Computed values

1. TiPtGe2 (space group Pmc21): r2SCAN+rVV10 D(E) averaged from about 0.2 eV below to about 0.2 eV above E_F 0.499 states/eV per atom
2. Y2CuTe (010) (space group Cmcm), thickness t = 11.2 Å: DFT (PBEsol) D(E) averaged from about 0.2 eV below to about 0.2 eV above E_F 0.753 states/eV per atom
3. BaPtZn3 (110) (space group Cmc21), thickness t = 8.1 Å: r2SCAN+D3(BJ)-ATM (remark: doubtful) D(E) averaged from about 0.2 eV below to about 0.2 eV above E_F 0.345 states/eV per atom
4. CaMgCu2P2 (space group P-3m1): r2SCAN+D4 D(E) averaged from about 0.2 eV below to about 0.2 eV above E_F 0.055 states/eV per atom
5. Co3Zn (11-20) (space group P-6m2), thickness t = 5.0 Å: DFT (PBEsol) D(E) averaged from about 0.2 eV below to about 0.2 eV above E_F 1.081 states/eV per atom, maximum site-projected spin moment 1.879 μ_B
6. UAs (space group Fm-3m): r2SCAN+SOC D(E) averaged from about 0.2 eV below to about 0.2 eV above E_F 1.702 states/eV per atom, maximum site-projected spin moment 2.140 μ_B, maximum absolute m_orb over all atomic sites 1.611 μ_B [lab value: ordered moment = 1.93 μB (rock-salt, for U, antiferromagnetic phase between 66 and 128 K, neutron diffraction)]
7. Ti6IrCo (100) (space group I4/mmm), thickness t = 10.6 Å: r2SCAN meta-GGA (remark: doubtful) D(E) averaged from about 0.2 eV below to about 0.2 eV above E_F 0.851 states/eV per atom, electron spin polarization in an energy window around E_F 11.80 %, maximum site-projected spin moment 1.453 μ_B
8. BaMgCu2 (11-20) (space group R-3m), thickness t = 9.0 Å: r2SCAN meta-GGA D(E) averaged from about 0.2 eV below to about 0.2 eV above E_F 0.555 states/eV per atom